Calculated properties

r2SCAN+rVV10 predicts that HgCl<sub>2</sub> [Pnma] has a Raman scattering efficiency of the strongest peak above 50 cm⁻¹ of 1185.3 10⁻⁹ per cm and steradian and a Raman efficiency summed over all non-longitudinal modes above 50 cm⁻¹ of 2297.6 10⁻⁹ per cm and steradian.